[PET-OMAD-S (machine-learned potential)] Zn3AgCu2 (P4/mmm): stiffness matrix element C44 = 77.70 GPa, Poisson's ratio (Voigt–Reuss–Hill average) = 0.383, aggregate compressional wave velocity VP = 4.165 km/s, vt (polycrystal) = 1.812 km/s, elastic Debye temperature θD = 257.4 K
[MACE-MPA-0 (machine-learned potential)] InV₂Hf₃ (#65): volume = 19 Å3/atom
[PET-OMat-S (machine-learned potential)] NbTa₅CN₂ (#156): bulk modulus B = 242 GPa
[PBEsol] ordered Mg₀.₂Zn₀.₈S₀.₆Te₀.₄ (#119): calculated energy band gap = 1.2 eV